We ran r2SCAN+D3(BJ)-ATM on Mg2SnSiAs4 in I-4, No. 82 and found that its hole mass (harmonic mean over directions) is 0.308 m_e.